Calculated properties

Calculations on an Er-on-In substitution in ZnInGaO4 (R3m) with DD-RSH-CAM (remark: not converged with the cell's size; the carriers may be the host's own; a charge may not be stable; the host's gap may be too wide; 4f levels left out) yield a transition level above valence band (+2/+1) of 0.84 eV, a transition level below conduction band (+2/+1) of 3.63 eV, a transition level above valence band (+1/0) of 1.10 eV and a transition level below conduction band (+1/0) of 3.36 eV.
With hybrid DFT (HSE06), we obtain for interstitial H in CuAu-ordered GaAlAs2 (P-4m2) (an ordered alloy) (remark: a lower state may be missing) a transition level above valence band (+1/-1) of 0.90 eV and a transition level below conduction band (+1/-1) of 0.94 eV.
Calculations on a Ge-on-N substitution in β-Si3N4 (on the N site with 3 Si neighbours at a mean 1.73 Å, net spin 1 μB at charge 0 and 0 μB at charge -1, in a metastable form at charge -1) with hybrid DFT (HSE06) (remark: one charge is never the lowest (negative U)) yield a transition level above valence band (0/-1) of 4.17 eV and a transition level below conduction band (0/-1) of 1.60 eV.
With hybrid DFT (HSE06), we obtain for interstitial Si in B-Nb2O5 (C2/c) (remark: a lower state may be missing; the host's gap is unsure; this method missed its lab check) a transition level above valence band (+4/+3) of 3.31 eV and a transition level below conduction band (+4/+3) of 0.86 eV.
Calculations on the H–Mg complex (H_i–Mg_Si) in quartz (SiO2) (P3221) (net spin 0 μB at charge +1 and 1 μB at charge 0, in a metastable form at charge 0) with DFT (r2SCAN) (remark: it has rearranged away from the named sites; this method missed its lab check) yield a transition level above valence band (+1/0) of 0.67 eV and a transition level below conduction band (+1/0) of 5.94 eV.
Calculations on Mo on Y's site in rhombohedral YOF (R-3m) with G₀W₀@r2SCAN + r2SCAN relaxation energies (remark: less sure for a partly filled d or f shell; the host's gap may be too narrow; not converged with the cell's size; not checked against measurements) yield a transition level above valence band (+3/+2) of 2.21 eV.
With r2SCAN+rVV10, we obtain for Zn on Mo's site in free-standing monolayer 2H-MoS2 (remark: such values missed their lab check) a transition level above valence band (+1/0) of 0.07 eV, a transition level below conduction band (+1/0) of 1.70 eV, a transition level relative to the vacuum level (+1/0) of -6.09 eV, a transition level above valence band (0/-1) of 0.94 eV, a transition level below conduction band (0/-1) of 0.82 eV and a transition level relative to the vacuum level (0/-1) of -5.22 eV.
Calculations on the Ge adatom on free-standing monolayer GeSe (puckered) with dielectric-dependent range-separated hybrid r2SCAN (remark: such values missed their lab check) yield a transition level above valence band (+2/+1) of 0.39 eV, a transition level below conduction band (+2/+1) of 2.27 eV and a transition level relative to the vacuum level (+2/+1) of -5.13 eV.
Calculations on an Ir-on-Al substitution in ordered In0.125Al0.875N (Cm) (an ordered alloy, on the 4b site with 4 N neighbours at a mean 1.90 Å) with hybrid DFT (HSE06) (remark: spin-orbit coupling matters here, and is left out; less sure for a partly filled d or f shell; the host's gap may be too narrow) yield a transition level above valence band (-1/-2) of 3.84 eV and a transition level below conduction band (-1/-2) of 0.71 eV.
Calculations on H in an interstitial position in zircon (ZrSiO4) with hybrid DFT (HSE06) (remark: a lower state may be missing; the host's gap may be too narrow) yield a transition level above valence band (+1/-1) of 4.71 eV and a transition level below conduction band (+1/-1) of 1.73 eV.
With r2SCAN with HSE06 band edges, we obtain for Au on Zr's site in monoclinic ZrO2 (P21/c) (remark: spin-orbit coupling matters here, and is left out; less sure for a partly filled d or f shell; a charge may not be stable; the host's gap may be too narrow) a transition level above valence band (-1/-2) of 3.31 eV, a transition level below conduction band (-1/-2) of 1.90 eV, a transition level above valence band (-2/-3) of 3.37 eV and a transition level below conduction band (-2/-3) of 1.84 eV.
Calculations on W in an interstitial position in zinc-blende InP with hybrid DFT (HSE06) (remark: a lower state may be missing; spin-orbit coupling matters here, and is left out; less sure for a partly filled d or f shell; this method missed its lab check) yield a transition level above valence band (+2/+1) of 0.88 eV and a transition level below conduction band (+2/+1) of 0.53 eV.
With DFT (r2SCAN), we obtain for the H–Sr complex (H_i–Sr_Hf) in monoclinic HfO2 (P21/c) (net spin 0 μB at charge +1 and 1 μB at charge 0) (remark: one charge is never the lowest (negative U); this method missed its lab check) a transition level above valence band (+1/0) of 0.01 eV and a transition level below conduction band (+1/0) of 4.58 eV.
Calculations on Cl in an interstitial position in corundum-type Ga2O3 with DD-RSH-CAM (remark: a lower state may be missing; an unsure finite-size correction; the host's gap may be too wide; this method missed its lab check) yield a transition level above valence band (+5/+1) of 2.26 eV and a transition level below conduction band (+5/+1) of 3.64 eV.
Calculations on a Ru-on-Si substitution in zinc-blende Ge0.5Si0.5 with hybrid DFT (HSE06) (remark: less sure for a partly filled d or f shell; a charge may not be stable) yield a transition level above valence band (0/-1) of 1.00 eV and a transition level below conduction band (0/-1) of 0.10 eV.
Calculations on Pt substituting for Mo in free-standing monolayer 2H-MoSe2 with r2SCAN+rVV10 (remark: such values missed their lab check) yield a transition level above valence band (0/-1) of 1.14 eV, a transition level below conduction band (0/-1) of 0.43 eV, a transition level relative to the vacuum level (0/-1) of -4.44 eV, a transition level above valence band (-1/-2) of 1.99 eV, a transition level below conduction band (-1/-2) of -0.42 eV and a transition level relative to the vacuum level (-1/-2) of -3.59 eV.
With r2SCAN with HSE06 band edges, we obtain for As in an interstitial position in hexagonal GaN (remark: a lower state may be missing; an unsure finite-size correction; the host's gap may be too narrow) a transition level above valence band (+3/+1) of 1.29 eV and a transition level below conduction band (+3/+1) of 1.93 eV.
With DFT (r2SCAN), we obtain for a Cr-on-Hf substitution in ordered Hf0.5Zr0.5O2 (Pc) (an ordered alloy, in its lowest form at each charge) (remark: not checked against measurements) a transition level above valence band (-1/-2) of 3.75 eV, a pressure coefficient of the transition level's height above the valence band (-1/-2) of 23 meV/GPa and a pressure coefficient of the transition level's depth below the conduction band (-1/-2) of -10 meV/GPa.
Calculations on a Sb-on-Sc substitution in cubic Sc2O3 (Ia-3) (on the 8a site with 6 O neighbours at a mean 2.12 Å) with r2SCAN with HSE06 band edges (remark: the host's gap may be too narrow) yield a transition level above valence band (+2/0) of 3.40 eV and a transition level below conduction band (+2/0) of 2.29 eV.
With DFT (r2SCAN), we obtain for O interstitial in amorphous Ga-Zn-O (Ga:Zn = 1:5) (at a site where it rests at charge 0 as a peroxide ion, with O bonded to Zn at 2.03 Å, Zn at 2.04 Å, and O bonded to Zn at 1.90 Å, Zn at 2.16 Å) (remark: a learned potential made the glass; not checked against measurements, and a related check on crystals missed; one site in one model) a transition level above valence band (0/-2) of 0.18 eV.
Calculations on the S adatom on free-standing monolayer GeS (puckered) with r2SCAN+rVV10 (remark: the same atoms are lower as another defect; such values missed their lab check) yield a transition level above valence band (-1/-2) of 2.38 eV, a transition level below conduction band (-1/-2) of -0.40 eV and a transition level relative to the vacuum level (-1/-2) of -2.96 eV.
With DFT (r2SCAN), we obtain for a Cl-on-C substitution in 4H-SiC (on the hexagonal site of C, net spin 1 μB at charge +2 and 0 μB at charge +1) (remark: the spin is unsure; this method missed its lab check) a transition level above valence band (+2/+1) of 1.78 eV and a transition level below conduction band (+2/+1) of 0.83 eV.
Calculations on a W-on-Li substitution in ferroelectric LiNbO3 (R3c) with r2SCAN with HSE06 band edges (remark: spin-orbit coupling matters here, and is left out; less sure for a partly filled d or f shell; an unsure finite-size correction; the host's gap is unsure) yield a transition level above valence band (+5/+4) of 3.35 eV and a transition level below conduction band (+5/+4) of 1.68 eV.
With DFT (r2SCAN), we obtain for O interstitial in amorphous In-Zn-O (In:Zn = 1:3) (at a site where it rests at charge 0 as a peroxide ion, with O bonded to Zn at 2.07 Å, In at 2.28 Å, In at 2.41 Å, and O bonded to Zn at 2.05 Å, Zn at 2.10 Å, In at 2.22 Å) (remark: a learned potential made the glass; not checked against measurements, and a related check on crystals missed; one site in one model; includes a lasting rearrangement of the glass) a transition level above valence band (0/-2) of 0.38 eV.